| Formula | Symmetry | Case | Theory | Remark | Result |
|---|---|---|---|---|---|
| scandium silver telluride ScAgTe₂ | R3m, rhombohedral | - | PET-OMAD-S+D3(BJ) (machine-learned potential) | - | atomic volume 26.8 A^3/atom |
| Au-In-Sn compound Au₄In₅Sn₃ | R3m, rhombohedral | - | r2SCAN meta-GGA | - | unit cell dimension a 4.676 Å; c 46.07 Å |
| molybdenum telluride Mo₃Te₄ | R3̄, rhombohedral | substitutional vanadium impurity at the Mo site, 1 in 12 | MACE-MPA-0 (machine-learned potential) | - | substitution energy E_sub -0.21 eV |
| copper gallium aluminum oxide CuGa₄AlO₈ | F4̄3m, cubic | neutral Hᵢ, 28-atom cell, from the pure elements | r2SCAN+rVV10 | doubtful: a missing or small moment may come from starting with too little spin, or none | formation energy 1.54 eV |
| palladium selenide Pd₅Se | C2/m, monoclinic | (100)-oriented surface, 7.7 Å film | HSE06 hybrid DFT | - | DOS near EF (about ±0.2 eV) 0.541 states/eV per atom |
| indium gallium aluminum arsenide In₃GaAl₄As₈ | Pm, monoclinic | - | DD-r2SCANH | - | calculated largest energy gap near the Fermi level 1.726 eV; calculated energy of the lowest unoccupied state relative to the highest occupied state 1.726 eV |
| Al₂In₂NPAs₂ | Pmm2, orthorhombic | - | GAM | - | DOS near EF (about ±0.4 eV) 0.066 states/eV per atom; enthalpy of mixing ΔH_mix from the Pmm2 end members In₄NPAs₂ and Al₄NPAs₂ 52.34 meV atom⁻¹ |
| Rb3KNa2Bi2 | P3m1 | neutral Bi vacancy (site 2 of 2), 32-atom cell, from the pure elements | HSE06 hybrid DFT | doubtful: it includes the strain energy of another functional's geometry | formation energy 2.52 eV |
| Mg-Sc-Zn compound Mg₂ScZn | I4/mmm, tetragonal | (100)-oriented surface, 6.8 Å film | r2SCAN+D3(BJ) | - | DOS near EF (about ±0.2 eV) 0.818 states/eV per atom |
| Zr-Ta-Rh compound Zr₂Ta₂Rh | I4/mmm, tetragonal | (101)-oriented surface, 9.7 Å film | HSE06 hybrid DFT | - | calculated E_gap 0.00 eV |
| Sr-Zn-Al compound Sr₃Zn₃Al | P1̄, triclinic | neutral Zn_{Sr} (7-fold site), 28-atom cell | HSE12 | - | DOS near EF (about ±0.4 eV) 0.493 states/eV per atom |
| CaPd2NiGa4 | R-3m | (10-10) surface, 3.6 Å film | DFT (PBEsol) | - | nearest-neighbor distance averaged over all atoms 2.497 Å; geometric slab thickness excluding atomic radii 4.322 Å; minimum interatomic distance 2.322 Å |